Calculated properties

With r²SCAN+rVV10, we obtain for GaN(0001), with OH on three in four of the top Ga atoms and H2O on the rest, after replacing 5.7 OH per nm² by Br (1.05 nm² cell) (remark: a rebuilt layer, which a real surface needn't reach; from a provisional projection; the polar slab has an unscreened field; the starting surface has a lower form) a Br-Ga ICOHP (avg.), added Br attached to 1 Ga of -6.23 eV and a mean ICOBI per Br–Ga bond, added Br with 1 Ga neighbors of 0.87.